Mn1 Zn4 (Im-3m) by revTPSS (remark: not the ground state) => theoretical band gap 0.00 eV